Calculated properties

C2H12F6N2O6P2U2 in P-1, triclinic
functional: r2SCAN+rVV10
bulk over shear modulus: 2.54
longitudinal sound speed: 3.76 km/s
transverse sound speed: 1.91 km/s
mean sound speed: 2.14 km/s
Debye temperature: 298 K
minimum lattice thermal conductivity: 0.92 W/(m K)

Na2Tl2B10O17 in C2/c, monoclinic
functional: DFT-r2SCAN
bulk over shear modulus: 1.12
longitudinal sound speed: 3.79 km/s
transverse sound speed: 2.42 km/s
mean sound speed: 2.66 km/s
Debye temperature: 346 K
minimum lattice thermal conductivity: 0.92 W/(m K)

Bi5Cu4S10 in C2/m, monoclinic
functional: DFT-r2SCAN
remark: metallic, and in good metals electrons carry most of the heat
bulk over shear modulus: 2.28
longitudinal sound speed: 3.50 km/s
transverse sound speed: 1.84 km/s
mean sound speed: 2.06 km/s
Debye temperature: 218 K
minimum lattice thermal conductivity: 0.51 W/(m K)

La6CoIr2Au in R3, rhombohedral
functional: DFT-r2SCAN
remark: metallic, and in good metals electrons carry most of the heat
bulk over shear modulus: 2.25
longitudinal sound speed: 2.57 km/s
transverse sound speed: 1.36 km/s
mean sound speed: 1.52 km/s
Debye temperature: 145 K
minimum lattice thermal conductivity: 0.30 W/(m K)

YSc4S6 in Cmcm, orthorhombic
functional: DFT-r2SCAN
remark: metallic, and in good metals electrons carry most of the heat
bulk over shear modulus: 1.75
longitudinal sound speed: 6.59 km/s
transverse sound speed: 3.75 km/s
mean sound speed: 4.17 km/s
Debye temperature: 463 K
minimum lattice thermal conductivity: 1.1 W/(m K)

BiIn3Te6 in P2_1/m, monoclinic
functional: r2SCAN+rVV10
bulk over shear modulus: 2.30
longitudinal sound speed: 2.44 km/s
transverse sound speed: 1.28 km/s
mean sound speed: 1.43 km/s
Debye temperature: 133 K
minimum lattice thermal conductivity: 0.27 W/(m K)

C15 Laves phase CeRh2
functional: DFT-r2SCAN
remark: metallic, and in good metals electrons carry most of the heat
bulk over shear modulus: 2.89
longitudinal sound speed: 4.48 km/s
transverse sound speed: 2.18 km/s
mean sound speed: 2.45 km/s
Debye temperature: 278 K
minimum lattice thermal conductivity: 0.72 W/(m K)

AgRh(SO4)2 in C2/m, monoclinic
functional: DFT-r2SCAN
bulk over shear modulus: 2.09
longitudinal sound speed: 4.59 km/s
transverse sound speed: 2.48 km/s
mean sound speed: 2.77 km/s
Debye temperature: 356 K
minimum lattice thermal conductivity: 0.99 W/(m K)

KO2 in P2_1/c, monoclinic
functional: DFT-r2SCAN
bulk over shear modulus: 2.05
longitudinal sound speed: 4.34 km/s
transverse sound speed: 2.36 km/s
mean sound speed: 2.63 km/s
Debye temperature: 306 K
minimum lattice thermal conductivity: 0.77 W/(m K)
observed: KO2 (phase not stated): Debye temperature 208 K (14 to 20 K, calorimetric, from T^3 term of fit with added T^-2 term, translational modes only, above magnetic transitions)

La2AuIn in Fm-3m, cubic
functional: DFT-r2SCAN
remark: metallic, and in good metals electrons carry most of the heat
bulk over shear modulus: 4.12
longitudinal sound speed: 3.01 km/s
transverse sound speed: 1.29 km/s
mean sound speed: 1.46 km/s
Debye temperature: 141 K
minimum lattice thermal conductivity: 0.33 W/(m K)

V5Sb in Cmmm, orthorhombic
functional: DFT-r2SCAN
remark: metallic, and in good metals electrons carry most of the heat
bulk over shear modulus: 1.97
longitudinal sound speed: 5.89 km/s
transverse sound speed: 3.24 km/s
mean sound speed: 3.62 km/s
Debye temperature: 441 K
minimum lattice thermal conductivity: 1.2 W/(m K)

Ti2N2S in P-3m1, trigonal
functional: DFT-r2SCAN
bulk over shear modulus: 2.08
longitudinal sound speed: 8.34 km/s
transverse sound speed: 4.51 km/s
mean sound speed: 5.04 km/s
Debye temperature: 653 K
minimum lattice thermal conductivity: 1.8 W/(m K)

BaHf4(PO4)6 in R-3
functional: DFT-r2SCAN
bulk over shear modulus: 1.26
longitudinal sound speed: 5.33 km/s
transverse sound speed: 3.31 km/s
mean sound speed: 3.65 km/s
Debye temperature: 443 K
minimum lattice thermal conductivity: 1.1 W/(m K)

Sc5Co4Ga in P4/mmm
functional: DFT-r2SCAN
remark: metallic, and in good metals electrons carry most of the heat
bulk over shear modulus: 1.50
longitudinal sound speed: 5.76 km/s
transverse sound speed: 3.42 km/s
mean sound speed: 3.78 km/s
Debye temperature: 445 K
minimum lattice thermal conductivity: 1.1 W/(m K)

Ca2SnSe3 in P-3m1, trigonal
functional: r2SCAN+rVV10
bulk over shear modulus: 1.61
longitudinal sound speed: 4.65 km/s
transverse sound speed: 2.71 km/s
mean sound speed: 3.01 km/s
Debye temperature: 300 K
minimum lattice thermal conductivity: 0.63 W/(m K)

Y3Mg3PtCuAl in P-6, hexagonal
functional: DFT-r2SCAN
remark: metallic, and in good metals electrons carry most of the heat
bulk over shear modulus: 2.27
longitudinal sound speed: 4.53 km/s
transverse sound speed: 2.39 km/s
mean sound speed: 2.67 km/s
Debye temperature: 283 K
minimum lattice thermal conductivity: 0.66 W/(m K)

ReFeP in Pnma
functional: DFT-r2SCAN
remark: metallic, and in good metals electrons carry most of the heat
bulk over shear modulus: 1.78
longitudinal sound speed: 6.48 km/s
transverse sound speed: 3.67 km/s
mean sound speed: 4.09 km/s
Debye temperature: 537 K
minimum lattice thermal conductivity: 1.5 W/(m K)

CoSiO3 in Pbca, orthorhombic
functional: r2SCAN+U
bulk over shear modulus: 1.65
longitudinal sound speed: 6.70 km/s
transverse sound speed: 3.87 km/s
mean sound speed: 4.30 km/s
Debye temperature: 582 K
minimum lattice thermal conductivity: 1.7 W/(m K)

VFePd4 in P4/mmm
functional: DFT-r2SCAN
remark: metallic, and in good metals electrons carry most of the heat
bulk over shear modulus: 2.63
longitudinal sound speed: 5.04 km/s
transverse sound speed: 2.53 km/s
mean sound speed: 2.84 km/s
Debye temperature: 347 K
minimum lattice thermal conductivity: 0.95 W/(m K)

LaTe2S in Cmcm
functional: r2SCAN+rVV10
remark: metallic, and in good metals electrons carry most of the heat
bulk over shear modulus: 1.76
longitudinal sound speed: 3.71 km/s
transverse sound speed: 2.11 km/s
mean sound speed: 2.35 km/s
Debye temperature: 228 K
minimum lattice thermal conductivity: 0.47 W/(m K)

Pt5In in C2/m, monoclinic
functional: DFT-r2SCAN
remark: metallic, and in good metals electrons carry most of the heat
bulk over shear modulus: 4.11
longitudinal sound speed: 4.04 km/s
transverse sound speed: 1.73 km/s
mean sound speed: 1.96 km/s
Debye temperature: 232 K
minimum lattice thermal conductivity: 0.66 W/(m K)

Mn(VO)2(PO4)2 in P21/c
functional: r2SCAN+U
bulk over shear modulus: 1.83
longitudinal sound speed: 6.83 km/s
transverse sound speed: 3.84 km/s
mean sound speed: 4.27 km/s
Debye temperature: 561 K
minimum lattice thermal conductivity: 1.6 W/(m K)

Sr2Pd4CuP3 in P-4m2, tetragonal
functional: DFT-r2SCAN
remark: metallic, and in good metals electrons carry most of the heat
bulk over shear modulus: 3.29
longitudinal sound speed: 4.65 km/s
transverse sound speed: 2.16 km/s
mean sound speed: 2.44 km/s
Debye temperature: 277 K
minimum lattice thermal conductivity: 0.73 W/(m K)

CaGa2P2 in R-3m, rhombohedral
functional: DFT-r2SCAN
bulk over shear modulus: 1.36
longitudinal sound speed: 6.07 km/s
transverse sound speed: 3.70 km/s
mean sound speed: 4.09 km/s
Debye temperature: 442 K
minimum lattice thermal conductivity: 0.99 W/(m K)